Relaxed structures from a DFT study of a free-standing (110) film of 8 cation layers cut from monoclinic (P21/c) HfO2; with 5 H2O taken up on each face per 38 Å² cell

They can include metastable forms, forms that only their symmetry keeps from distorting, and reference structures, such as a clean host or a free molecule. Many lattices were held, and may come from another functional. Learned potentials proposed many of the starting structures, and made any amorphous part.

A film (20 H, 16 Hf and 42 O atoms), relaxed in r2SCAN+rVV10:
78
Lattice="5.2489 0 0 -0.8223 7.2154 0 0 0 34.7" pbc="T T F"
H 4.288 1.744 7.002
O 3.738 1.024 7.322
H 2.923 1.436 7.675
H 4.395 0.27 8.729
O 1.578 1.814 8.733
H 0.319 4.734 8.912
H 0.964 1.113 9.039
H 1.158 2.667 8.989
H 3.539 5.506 9.505
O 4.007 7.083 9.516
H 2.328 4.414 9.642
O 0.735 4.281 9.652
O 3.332 4.527 9.653
H 2.604 1.964 10.148
H 1.45 6.05 10.442
O 3.151 2.113 10.96
O 1.746 6.616 11.171
O 0.439 1.999 11.281
Hf 4.619 3.773 11.273
Hf 4.516 0.346 11.491
O 4.476 5.742 11.881
O 1.114 4.108 12.43
Hf 1.894 2.236 12.791
O 3.699 3.347 13.091
Hf 1.005 6.035 13.061
O 3.25 0.509 13.238
O 0.631 0.554 13.285
O 2.316 5.568 14.646
O -0.311 5.477 14.706
O 1.829 2.723 14.778
Hf 4.535 0.053 14.909
Hf 3.634 3.831 15.08
O 4.461 2.011 15.471
O 1.067 0.321 16.069
Hf 1.087 5.705 16.431
Hf 1.011 2.291 16.617
O 2.871 6.849 16.733
O -0.211 4.06 16.826
O 2.418 3.993 16.879
O 2.303 1.839 18.253
O 4.934 1.77 18.312
O 1.029 6.198 18.4
Hf 3.71 3.54 18.518
Hf 3.636 0.128 18.704
O 3.656 5.512 19.063
O 0.254 3.82 19.671
Hf 1.089 2.002 20.057
Hf 0.188 5.782 20.219
O 5.037 0.354 20.439
O 2.886 3.114 20.352
O 2.409 0.268 20.486
O 1.467 5.33 21.888
O 4.092 5.283 21.852
O 1.03 2.466 22.053
Hf 2.893 7.021 22.083
Hf 2.839 3.586 22.347
O 3.614 1.726 22.704
O 0.2 0.072 23.334
Hf 0.203 5.477 23.614
Hf 0.134 2.076 23.883
O 4.272 3.839 23.871
O 2.111 6.455 23.959
O 1.579 3.767 24.123
H 2.313 7.052 24.688
H 2.094 3.93 24.953
O 1.408 1.476 25.406
H 2.898 1.623 25.447
O 3.927 1.619 25.528
H 1.237 0.562 25.687
O 0.032 5.754 25.703
H 3.698 4.726 26.07
H 0.757 5.339 26.19
H 4.165 1.044 26.306
O 2.851 4.378 26.427
H 3.071 3.477 26.697
H 4.345 6.566 26.858
O 3.746 7.118 27.421
H 3.058 6.505 27.698
